First-principles data

- silicon substituted for carbon near the interface of SiO2 with the (1-100) face of 4H-SiC, 2.1 Å past interface 2 into 4H-SiC, position bonded to 4 silicon atoms: r2SCAN (remark: one site in one model; a metastable level in HSE06; includes a wider rearrangement of the stack; its depth differs with its charge; the same calculation in HSE06 missed its lab check) (+2/+1) charge transition level above the VBM of 4H-SiC 0.68 eV
- interstitial O in amorphous In-Ga-Zn oxide (In:Ga:Zn = 4:1:1), at a site where it rests at charge 0 as a peroxide ion, with O bonded to Ga at 2.00 Å, In at 2.26 Å, Zn at 2.30 Å, and O bonded to Zn at 1.99 Å, Ga at 2.03 Å, In at 2.28 Å: HSE06 (remark: a learned potential made the glass; not checked against measurements, and a related check on crystals missed; a single hole may be bound too weakly; one site in one model; includes a lasting rearrangement of the glass) acceptor level (0/1-) below Ec 1.13 eV, double acceptor level (1-/2-) below Ec 0.95 eV, acceptor level (0/1-) above Ev 1.24 eV, double acceptor level (1-/2-) above Ev 1.42 eV